{"formula": "Pb2FeNbO6", "sg": "P4/mmm, #123", "case": "uniaxially strained by -0.8% along [001]", "xc": "DFT (LDA)", "net magnetic moment [μB/atom]": 0.31}
{"formula": "CuTi", "sg": "Pm-3m, #221", "case": "constrained to the CuZr lattice", "xc": "hybrid DFT (HSE06)", "remark": "doubtful", "net magnetic moment [μB/atom]": 0.64}
{"formula": "MoSn2S6", "sg": "C2/m", "case": "-3.6% biaxial strain in the (001) plane, other dimensions held", "xc": "hybrid DFT (HSE06)", "net magnetic moment [μB/atom]": 0.22}
{"formula": "CuIn2SnO6", "sg": "P-6m2, #187", "xc": "DFT-PBEsol", "net magnetic moment [μB/atom]": 0.10}
{"formula": "Heusler MnFe2Al", "case": "constrained to the VFe2Al lattice", "xc": "DFT-PBEsol", "net magnetic moment [μB/atom]": 0.51, "experiment": "unstrained MnFe2Al (L2_1, Fm-3m): saturation moment per atom = 0.395 μB"}
{"formula": "ScTiCu2", "sg": "P4/mmm, #123", "case": "-3.6% biaxial strain parallel to (001), zero out-of-plane strain", "xc": "DFT (LDA)", "net magnetic moment [μB/atom]": 0.07}
{"formula": "LiCr2InF8", "sg": "I422", "case": "+2.4% biaxial strain in the (001) plane", "xc": "DFT-PBEsol", "net magnetic moment [μB/atom]": 0.67}
{"formula": "IrV2RuO6", "sg": "R3, #146", "xc": "DFT (LDA)", "net magnetic moment [μB/atom]": 0.30}
{"formula": "PVO4", "sg": "Cmmm, #65", "case": "constrained to the PNbO4 lattice", "xc": "DFT-PBEsol", "net magnetic moment [μB/atom]": 0.22}
{"formula": "Co2Pd", "sg": "Immm, #71", "case": "+3% biaxial strain parallel to (001), zero out-of-plane strain", "xc": "DFT-PBEsol", "net magnetic moment [μB/atom]": 1.29}
{"formula": "MnNb2O6", "sg": "P42/mnm", "case": "on the lattice of MgNb2O6", "xc": "DFT-PBEsol", "net magnetic moment [μB/atom]": 0.56}
{"formula": "Cr3Se4", "sg": "C2/m, #12", "case": "ferromagnetic (010) sheets with alternating magnetization", "xc": "DFT-PBEsol", "net magnetic moment [μB/atom]": 0.00}
{"formula": "Co5N8", "sg": "F-43m, #216", "case": "constrained to the Co5O8 lattice", "xc": "optB88-vdW", "net magnetic moment [μB/atom]": 0.08}
{"formula": "CoAg", "sg": "P-3m1", "xc": "DFT-PBE", "net magnetic moment [μB/atom]": 0.84}
{"formula": "Mn2HgSn", "sg": "Pmmm, #47", "case": "biaxially strained by +4.5% in the (100) plane", "xc": "DFT-PBE", "net magnetic moment [μB/atom]": 0.00}
{"formula": "VSnSe4", "case": "freestanding sheet, in-plane ε_xx = ε_yy = +1.6%", "xc": "DFT (r2SCAN)", "remark": "doubtful", "net magnetic moment [μB/atom]": 0.16}